{"formula": "Pb2PoTe", "sg": "I41/amd", "xc": "r2SCAN+rVV10", "bulk elastic modulus [GPa]": 43}
{"formula": "lithium copper vanadium sulfide Li2CuVS4", "sg": "Pma2", "xc": "r²SCAN", "bulk elastic modulus [GPa]": 18}
{"formula": "PbAs2Te4", "sg": "C2/m", "xc": "r2SCAN+rVV10", "heat of formation [eV/atom]": -0.10}
{"formula": "zinc hafnium nitride ZnHfN2", "sg": "Pna21", "case": "(110) face", "xc": "r²SCAN", "remark": "may be polar", "surface formation energy [J/m²]": 1.80}
{"formula": "intermetallic Pd2AuZn", "sg": "P4/mmm", "xc": "phonons alone in r2SCAN, at 300 K", "r2SCAN electron mean free path at 300 K [nm]": 38.2}
{"formula": "molybdenum rhenium nitride MoReN", "sg": "P63mc", "xc": "PBEsol", "rigidity modulus [GPa]": 210, "elastic modulus (E) [GPa]": 534}
{"formula": "tin tungsten oxide Sn3WO6", "sg": "P21/m", "xc": "r²SCAN", "calculated density [g/cm3]": 5.98, "formation energy with respect to competing phases [meV per atom]": 70, "E_coh [eV/atom]": 5.19}
{"formula": "lanthanum lutetium telluride LaLu3Te6", "sg": "C2/m", "case": "temperature: 300", "xc": "r²SCAN", "LTC in the direction of easiest heat flow at 300 K from the phonon Boltzmann equation at the r2SCAN level [W/(m·K)]": 2.76, "isotopically pure average lattice thermal conductivity at 300 K (r2SCAN, BTE) [W/(m·K)]": 2.30, "four-phonon (4ph) share of scattering among the phonons responsible for heat transport at 300 K from the Peierls–Boltzmann equation in r2SCAN [%]": 5.0, "phonon mean-free-path at a normalised accumulated thermal conductivity of 0.5 at 300 K (Peierls–Boltzmann equation, r²SCAN) [nm]": 35.0, "r2SCAN phonon thermal conductivity in the a direction at 300 K from Boltzmann transport theory [W/(m·K)]": 2.72, "lattice thermal conductivity along the b axis at 300 K (BTE, r2SCAN) [W/(m·K)]": 2.37}
{"formula": "KNaBa2Mg2Ga2Se8", "sg": "P-4", "xc": "r²SCAN", "remark": "without LO-TO splitting", "highest Γ-point phonon frequency [1/cm]": 324}
{"formula": "BeFeSiO4", "sg": "R3", "xc": "r2SCAN+U", "average volume per atom [A^3/atom]": 10.7}
{"formula": "strontium lead selenide SrPb4Se5", "sg": "I4/mmm", "xc": "r2SCAN+rVV10", "calculated density [g/cm3]": 7.44, "formation energy with respect to competing phases [meV per atom]": 4, "E_coh [eV/atom]": 3.80}
{"formula": "MgHf2VO6", "sg": "R3", "case": "temperature: 300", "xc": "Boltzmann equation in PET-OMat, on a structure that the potential relaxed and DFT didn't", "average lattice thermal conductivity at 300 K from the Boltzmann transport equation with a machine-learned potential [W/(m·K)]": 10.30, "largest eigenvalue of the κl tensor at 300 K (MLIP + BTE) [W/(m·K)]": 11.13, "smallest principal value of the MLIP-based BTE lattice thermal conductivity tensor at 300 K [W/(m·K)]": 9.88, "max-to-min anisotropy ratio of the phonon thermal conductivity at 300 K from BTE calculations with a machine-learned force field": 1.13, "isotropic average of κl at 300 K in the absence of isotopic disorder (MLFF-based Boltzmann transport calculation) [W/(m·K)]": 10.35, "average phonon linewidth as a percentage of frequency at 300 K from a BTE calculation with a machine learning potential (MLP) [%]": 1.60}
{"formula": "scandium tungsten molybdenum boride ScWMoB6", "sg": "R3m", "xc": "r²SCAN", "heat of formation [eV/atom]": -0.62}
{"formula": "CeHfGeO6", "sg": "P312", "xc": "r²SCAN", "calculated energy band gap [eV]": 1.84}
{"formula": "layered LiCrO2", "xc": "r2SCAN+U", "calculated smallest direct band-gap energy Eg,dir [eV]": 3.47}
{"formula": "CaGa2Te4", "sg": "R-3m", "xc": "HSE06+D3", "remark": "without spin-orbit coupling", "calculated energy band gap [eV]": 0.27}
{"formula": "intermetallic ZrPdPt2", "sg": "P4/mmm", "xc": "r²SCAN", "average volume per atom [A^3/atom]": 16.2}
{"formula": "CuFeSe2", "sg": "P-4m2", "case": "temperature: 300", "xc": "Boltzmann equation in r2SCAN", "remark": "without scattering by spins", "lattice thermal conductivity (κxx + κyy + κzz)/3 at 300 K (r2SCAN, BTE) [W/(m·K)]": 8.35, "smallest principal value of the lattice thermal conductivity tensor at 300 K from the Boltzmann transport equation with r²SCAN [W/(m·K)]": 7.59, "max-to-min anisotropy ratio of the phonon thermal conductivity at 300 K from r²SCAN BTE calculations": 1.15}
{"formula": "MgPo", "sg": "F-43m", "case": "temperature: 300, mass of: Mg, mass: 209.0", "xc": "Boltzmann equation in r2SCAN+rVV10, with Mg's mass set to 209", "wave-like tunneling fraction of the lattice thermal conductivity at 300 K from the Boltzmann transport equation in r2SCAN with the mass of one element altered [%]": 1.45, "4-phonon to total scattering rate ratio τ_4ph⁻¹/τ_tot⁻¹ for heat-carrying modes with one element's mass rescaled (phonon BTE, r2SCAN, 300 K) [%]": 26.1, "mean free path above which phonons carry half of the heat at 300 K (Boltzmann transport equation, r²SCAN, altered mass for one element) [nm]": 143.4, "lattice thermal conductivity along the a axis at 300 K from the Boltzmann transport equation in r2SCAN with the atomic mass of one element changed [W/(m·K)]": 4.54, "κl,b (300 K, BTE, r2SCAN, mass substitution on one element) [W/(m·K)]": 4.54, "κL along c at 300 K (r2SCAN BTE, mass of one atomic species changed) [W/(m·K)]": 4.54}
{"formula": "BeSiP2 (101)", "sg": "P-4m2", "xc": "r²SCAN", "remark": "may be polar", "surface formation energy [J/m²]": 1.53}
{"formula": "Be4TeO7", "sg": "F-43m", "case": "temperature: 300", "xc": "Boltzmann equation in PET-MAD, on a structure that the potential relaxed and DFT didn't", "average lattice thermal conductivity at 300 K from the Boltzmann transport equation with a machine-learned potential [W/(m·K)]": 67.04, "largest eigenvalue of the κl tensor at 300 K (MLIP + BTE) [W/(m·K)]": 67.04, "smallest principal value of the MLIP-based BTE lattice thermal conductivity tensor at 300 K [W/(m·K)]": 67.04, "max-to-min anisotropy ratio of the phonon thermal conductivity at 300 K from BTE calculations with a machine-learned force field": 1.00, "isotropic average of κl at 300 K in the absence of isotopic disorder (MLFF-based Boltzmann transport calculation) [W/(m·K)]": 71.00, "average phonon linewidth as a percentage of frequency at 300 K from a BTE calculation with a machine learning potential (MLP) [%]": 0.34}
{"formula": "yttrium telluride Y3Te4", "sg": "Pm-3m", "xc": "r2SCAN+rVV10", "heat of formation [eV/atom]": -1.58}
{"formula": "gallium tin telluride Ga2SnTe", "sg": "I-42d", "case": "temperature: 300", "xc": "r2SCAN+rVV10", "c-axis phonon thermal conductivity κph at T = 300 K (Boltzmann transport equation, r²SCAN meta-GGA) [W/(m·K)]": 8.28}
{"formula": "Al7O3(PO4)5", "sg": "P1", "xc": "r²SCAN", "heat of formation [eV/atom]": -2.88}
{"formula": "copper cadmium platinum oxide CuCdPt2O6", "sg": "Cmmm", "xc": "r2SCAN+rVV10", "calculated density [g/cm3]": 9.71, "formation energy with respect to competing phases [meV per atom]": -30, "E_coh [eV/atom]": 4.37}
{"formula": "CaWON2", "sg": "P21", "xc": "r²SCAN", "total magnetic moment per atom [Bohr magnetons per atom]": 0.00}
{"formula": "silver iridium sulfide Ag9Ir13S24", "sg": "P-31m", "xc": "HSE06", "heat of formation [eV/atom]": -0.46}
{"formula": "HfTi3OsIr3Sb4", "sg": "R3m", "xc": "r²SCAN", "bulk elastic modulus [GPa]": 169}
{"formula": "Ho4SnTe3", "sg": "I4/mmm", "case": "(100) surface", "xc": "r2SCAN+rVV10", "surface formation energy [J/m²]": 0.68}
{"formula": "Mg8Ti2CO9", "sg": "R-3m", "xc": "r²SCAN", "calculated density [g/cm3]": 3.92, "formation energy with respect to competing phases [meV per atom]": 2, "E_coh [eV/atom]": 5.58, "total density of states (TDOS) at EF [per eV per atom]": 0.10}
{"formula": "iron oxide FeO", "sg": "I-4m2", "xc": "r2SCAN+U", "bulk elastic modulus [GPa]": 113, "experiment": "FeO (wüstite, Fm-3m): bulk modulus = 153 GPa (298 K, isothermal, K' fixed at 4)"}
{"formula": "Hg3CdBr8", "sg": "R-3m", "case": "wavelength: 355, thickness: 2000, diameter: 50, bias: 3, gap: HSE06, bands: semilocal", "xc": "a photodiode's simulation (drift-diffusion, with HSE06's gap and AMSET on r2SCAN's bands)", "photodetector bandwidth [GHz]": 1.57, "QE at 355 nm [%]": 100, "bandwidth-efficiency product (BEP) [GHz]": 1.57, "saturation current density J_sat [A/cm²]": 109.6}